Simulation summary

compound; space group; functional; density of states within about 0.2 eV of the Fermi level [states/eV per atom]
Zr2Ir2GaAl; P-6m2; r²SCAN; 0.614